Calculated properties

When acetone adsorbed on methyl-functionalized amorphous SiO₂ (model of SiOCH) with 2.8 Si-CH₃/nm² and 1.4 OH/nm² (A = 1.45 nm², P = 10 Pa) is calculated with transition-state theory on optB88-vdW//r²SCAN+rVV10 (remark: not checked against measurements; one patch of a glass that a learned potential made; the slab may have a lower form), the log10 of the equilibrium fractional coverage by the intact molecule, ignoring reactions (250 °C) is -4.0.

We ran r²SCAN+rVV10 on a shorted capacitor of tetragonal (P4mm) KNbO3 (001) between Pt(001) electrodes (17 cation planes thick, ending in KO, fcc Pt strained to fit the film, abrupt single-domain model) (remark: the same calculation in HSE06 missed its lab check) and found that its electron barrier (interface that the polarization points away from) is 1.28 eV, its electron barrier (interface that the polarization points toward) is 0.41 eV, its hole barrier (interface that the polarization points away from) is 0.70 eV and its hole barrier (interface that the polarization points toward) is 1.57 eV.

We ran RPBE on HfN (Fm-3m, cubic) (under uniaxial tension along [100], all other stress components relaxed) (remark: the same calculation in r2SCAN missed its lab check; in r2SCAN an instability sets in before the peak) and found that its ideal tensile strength (first peak of the true stress) is 25.0 GPa.

We ran transition-state theory on HSE06-D3(BJ)//r²SCAN+rVV10 on tetrakis(tert-butoxo)hafnium adsorbed on amorphous Al₂O₃ with 7.2 OH/nm² (A = 2.22 nm², P = 10 Pa) (remark: not checked against measurements; includes a surface proton's move; one patch of a glass that a learned potential made; the slab has a lower form) and found that its log10 of the equilibrium fractional coverage by the intact molecule, ignoring reactions (250 °C) is -1.4.